Q: What does r²SCAN give for CaNi<sub>3</sub>Si<sub>2</sub> (space group C2/m)?
A: The formation energy per atom is -0.56 eV/atom.

Q: What does r²SCAN give for ScIr2Ga (space group P4/mmm)?
A: The Sc 3d partial density of states at the Fermi level per eV per Sc atom is 0.080, the Ir 5d partial density of states at the Fermi level per eV per Ir atom is 0.16, the Ga 4s partial density of states at the Fermi level per eV per Ga atom is 0.036 and the Ga 4p partial density of states at the Fermi level per eV per Ga atom is 0.090.

Task: estimate the r²SCAN + spin-orbit coupling result for CaGe5Br12 (space group C2/m).
Answer: spin splitting of the valence band 0.00 meV, spin-splitting coefficient α<sub>VB</sub> 0.00 eV Å, conduction-band spin splitting Δ<sub>c</sub> 0.00 meV and spin-splitting strength α in the conduction band 0.00 eV Å

Q: What does r²SCAN give for Sr2Ga2Sn3 (space group Cmcm)?
A: The plasma frequency is 3.86 eV, the rms electron group velocity at E<sub>F</sub> is 6.34 ×10⁵ m/s, the product of resistivity and mean free path is 22.6 ×10⁻¹⁶ Ω m², the smallest principal plasma frequency is 3.25 eV, the maximum Drude plasma frequency is 4.20 eV and the ρ<sub>0λ</sub> along the best axis is 17.7 ×10⁻¹⁶ Ω m².

Task: estimate the r²SCAN+rVV10 result for C<sub>12</sub>H<sub>36</sub>Br<sub>8</sub>N<sub>6</sub>O<sub>2</sub>Pd<sub>3</sub> (space group P-1).
Answer: 2p orbital population per N atom (occupied states) 4.0, VBM-referenced center of mass of the occupied N 2p partial DOS -6.78 eV, 1s orbital population per H atom (occupied states) 0.6, VBM-referenced center of mass of the occupied H 1s partial DOS -6.10 eV, 4d orbital population per Pd atom (occupied states) 8.9 and VBM-referenced center of mass of the occupied Pd 4d partial DOS -1.38 eV

Q: What does r²SCAN+rVV10 give for Li2Pb3Br8 (space group C2/m)?
A: The average Li Bader charge is 0.90 e, the average Pb Bader charge is 1.20 e and the average Br Bader charge is -0.68 e.

Task: estimate the r²SCAN result for LaYAlGe (space group Amm2).
Answer: Im ε<sub>inter</sub> at ħω = 3 eV 15 and Im ε<sub>inter</sub> at ħω = 5 eV 8.9

Task: estimate the r²SCAN result for Ag7S2F2 (space group C2/m).
Answer: Im ε<sub>inter</sub> at ħω = 3 eV 5.9 and Im ε<sub>inter</sub> at ħω = 5 eV 6.2

Q: What does r²SCAN give for Ti<sub>6</sub>Mn<sub>5</sub>Fe (space group Immm)?
A: The average Ti Bader charge is 1.12 e, the average Mn Bader charge is -1.07 e and the average Fe Bader charge is -1.35 e.

Q: What does r²SCAN give for Sr<sub>3</sub>Ag<sub>2</sub>Sn (space group Cmmm)?
A: The Im ε<sub>inter</sub> at ħω = 3 eV is 7.2 and the Im ε<sub>inter</sub> at ħω = 5 eV is 4.0.

Task: estimate the r²SCAN result for ScRhGe (space group P-62m).
Answer: EFG tensor eigenvalue V<sub>zz</sub> for Sc -0.38 ×10²¹ V/m², Sc-site field-gradient asymmetry parameter 0.49, magnitude of the Sc quadrupole coupling constant 2.03 MHz, frequency of the uppermost Sc NQR line 0.424 MHz, EFG tensor eigenvalue V<sub>zz</sub> for Rh 1.97 ×10²¹ V/m² and Rh-site field-gradient asymmetry parameter 0.79

Task: estimate the r²SCAN+rVV10 result for TcCl4 (space group Pbca).
Answer: mean local plus induced spin moment per Tc atom 3 μ_B